Simulation summary

r2SCAN on r2SCAN+rVV10 geometries gives a C atom (in C16H41N4Ta; bonded to N and 3 C) of reacted Ta(NtBu)(NEt2)3 (turned into C16H41N4Ta (with H2 from the slab, on O)) on a-Al₂O₃ functionalized with OH at 7.2 groups/nm² (surface coverage 0.45 nm⁻²) (remark: one small patch, and a learned potential made the glass; the surface is metastable, as it has a lower form; other products may be lower) a Q_Bader of C (ground state) of 0.47 e, a C Bader charge (core-hole state, incl. hole charge) of -0.67 e and a gain in QTAIM electron population of the adsorbate due to the core hole (exaggerates the charge transfer) of 0.12.

r²SCAN gives a C vacancy defect adjacent to Al replacing Si in 4H-SiC in P6₃mc (4H polytype, charge -1, on the C site with 4 Si at 1.88 to 1.90 Å and the Si site with 4 C at 1.88 to 1.89 Å, atom: C with 3 Si at 1.84 to 1.86 Å and 1 Al at 1.97 Å, 2.0 Å from the defect) (remark: the ground state's spin is unsure; the vacancy's electrons may be shared out unevenly) a QTAIM atomic charge of C in the ground state of -2.77 e and a C Bader charge variation ΔQ with respect to the perfect lattice of -0.04 e.